First-principles data

H_i defect in amorphous In-Y oxide, cation ratio In:Y = 5:1
functional: DD-PBE0
remark: a learned potential made the glass; leaves out levels buried in the valence band
standard deviation over sites of the occupied Kohn-Sham level of H, charge -1: 0.16 eV